3-atom Co cluster on CH3-terminated Si(111), with one CH3 per top-layer Si atom, unreacted with the surface by rev-vdW-DF2 (remark: the same calculation in r2SCAN+rVV10 missed its lab check; may include a change of the surface itself; an atom lies within the surface; the lowest form lies wholly beneath the top layer; the two forms lie at unlike depths, so it's no preference of shape; the flat form isn't level) -> energy of the heaped or upright form less the flat-lying form 3.62 eV
Re5 cluster on Ag(111), unreacted with the surface by r²SCAN+rVV10 (remark: this method missed its lab check; rests on an intact structure that is metastable against reacting with the surface; the flat form isn't level) -> energy of the heaped or upright form less the flat-lying form -1.21 eV
6-atom Nb nanocluster on adsorbate-free beta-Si3N4(0001), unreacted with the surface by rev-vdW-DF2 (remark: the same calculation in r2SCAN+rVV10 missed its lab check; an atom lies within the surface; the surface is metastable, as it has a lower form; the flat form isn't level) -> energy of the heaped or upright form less the flat-lying form -0.34 eV
Fe_3 adsorbed on pristine rutile TiO2(110), unreacted with the surface by rev-vdW-DF2 (remark: the same calculation in r2SCAN+rVV10 missed its lab check; depends on the slab's thickness) -> energy of the heaped or upright form less the flat-lying form 0.43 eV